Q: What does ωB97M-V/SMD//B3LYP-D4 give for the third transition state for Al–P bond cleavage in AlCl2(H2O)-PH2 (AlP cluster model) by HCl in water (3 further explicit waters, etchant at 1 mol/L, its parts already together, a path on which the metal first binds the new group; at this point: Al-P breaks)?
A: The Wiberg bond index of the Al–P bond to the leaving group is 0.20, the intrinsic atomic orbital partial charge on the central aluminum atom is 1.03 e and the partial charge on the leaving phosphorus from intrinsic atomic orbital analysis is 0.12 e.